Gd2MoO2 [#139], [001] axis strained by +2%, remaining dimensions unchanged | PBEsol+DMFT | maximum PM-phase persistent d-shell moment: 4.107 Bohr magnetons | maximum instantaneous local moment of a d shell: 4.216 Bohr magnetons
CrMn2Pd [#225] | PBEsol+DMFT | maximum PM-phase persistent d-shell moment: 4.281 Bohr magnetons | maximum instantaneous local moment of a d shell: 4.378 Bohr magnetons
FePt2Zn [#123] | PBEsol+DMFT | maximum PM-phase persistent d-shell moment: 2.708 Bohr magnetons | maximum instantaneous local moment of a d shell: 2.891 Bohr magnetons
Co5PdAl6 [#65], [010] axis strained by +1.5%, remaining dimensions unchanged | PBEsol+DMFT | maximum PM-phase persistent d-shell moment: 0.292 Bohr magnetons | maximum instantaneous local moment of a d shell: 1.347 Bohr magnetons | m*/m_band: 1.549
TaNi6Ga [P4/mmm] | PBEsol+DMFT | maximum PM-phase persistent d-shell moment: 0.037 Bohr magnetons | maximum instantaneous local moment of a d shell: 1.031 Bohr magnetons | m*/m_band: 1.249
TiCo8 [#139] | PBEsol+DMFT | maximum PM-phase persistent d-shell moment: 0.569 Bohr magnetons | maximum instantaneous local moment of a d shell: 1.609 Bohr magnetons | m*/m_band: 1.880
SrCuF6 [#12], lattice fixed to that of CaCuF6 | PBEsol+DMFT | maximum PM-phase persistent d-shell moment: 0.778 Bohr magnetons | maximum instantaneous local moment of a d shell: 1.313 Bohr magnetons | m*/m_band: 2.321
MnCo7 [#187] | PBEsol+DMFT | maximum PM-phase persistent d-shell moment: 1.550 Bohr magnetons | maximum instantaneous local moment of a d shell: 2.533 Bohr magnetons | m*/m_band: 1.986
LaMnSb2 [#129] | PBEsol+DMFT | maximum PM-phase persistent d-shell moment: 3.585 Bohr magnetons | maximum instantaneous local moment of a d shell: 3.717 Bohr magnetons
Ru3Co2Si5 [R-3m] | PBEsol+DMFT | maximum PM-phase persistent d-shell moment: 0.399 Bohr magnetons | maximum instantaneous local moment of a d shell: 1.395 Bohr magnetons | m*/m_band: 1.469
CoPt2Cu2 [P-3m1], +2.4% uniaxial strain along [0001] | PBEsol+DMFT | maximum PM-phase persistent d-shell moment: 1.798 Bohr magnetons | maximum instantaneous local moment of a d shell: 1.949 Bohr magnetons
MnRhCoGe [F-43m], +1% uniaxial strain along [111] | PBEsol+DMFT | maximum PM-phase persistent d-shell moment: 3.650 Bohr magnetons | maximum instantaneous local moment of a d shell: 3.789 Bohr magnetons
C11H15CuCl2N2O2 [P1], at 4 GPa | PBEsol+DMFT | maximum PM-phase persistent d-shell moment: 0.045 Bohr magnetons | maximum instantaneous local moment of a d shell: 0.739 Bohr magnetons
Zr3Pt2NiGe3 [#156] | PBEsol+DMFT | maximum PM-phase persistent d-shell moment: 0.020 Bohr magnetons | maximum instantaneous local moment of a d shell: 1.018 Bohr magnetons
NiCo6In [#123] | PBEsol+DMFT | maximum PM-phase persistent d-shell moment: 0.876 Bohr magnetons | maximum instantaneous local moment of a d shell: 1.624 Bohr magnetons | m*/m_band: 2.501
MgBeMn2Te4 [#8], +3% [010] uniaxial strain | PBEsol+DMFT | maximum PM-phase persistent d-shell moment: 4.756 Bohr magnetons | maximum instantaneous local moment of a d shell: 4.782 Bohr magnetons
BiVCl6 [#148], -2% [0001] uniaxial strain | PBEsol+DMFT | maximum PM-phase persistent d-shell moment: 2.013 Bohr magnetons | maximum instantaneous local moment of a d shell: 2.241 Bohr magnetons
MgNi2 [#62], lattice fixed to that of MgPd2 | PBEsol+DMFT | maximum PM-phase persistent d-shell moment: 0.314 Bohr magnetons | maximum instantaneous local moment of a d shell: 0.982 Bohr magnetons | m*/m_band: 2.351
Cs2CaMn2Te4 [#12] | PBEsol+DMFT | maximum PM-phase persistent d-shell moment: 4.794 Bohr magnetons | maximum instantaneous local moment of a d shell: 4.816 Bohr magnetons
Ti5Fe4Ni [#123] | PBEsol+DMFT | maximum PM-phase persistent d-shell moment: 0.219 Bohr magnetons | maximum instantaneous local moment of a d shell: 1.681 Bohr magnetons | m*/m_band: 1.323
TiTe [#187], lattice fixed to that of ZrTe | PBEsol+DMFT | maximum PM-phase persistent d-shell moment: 0.250 Bohr magnetons | maximum instantaneous local moment of a d shell: 1.751 Bohr magnetons | m*/m_band: 1.390
SrNi3O4 [#65], lattice fixed to that of SrCu3O4 | PBEsol+DMFT | maximum PM-phase persistent d-shell moment: 1.868 Bohr magnetons | maximum instantaneous local moment of a d shell: 1.919 Bohr magnetons
Nb2Os [#164] | PBEsol+DMFT | maximum PM-phase persistent d-shell moment: 0.044 Bohr magnetons | maximum instantaneous local moment of a d shell: 1.710 Bohr magnetons | m*/m_band: 1.068
FeCo3B4 [#6], -2.25% [010] uniaxial strain | PBEsol+DMFT | maximum PM-phase persistent d-shell moment: 0.580 Bohr magnetons | maximum instantaneous local moment of a d shell: 1.775 Bohr magnetons | m*/m_band: 1.632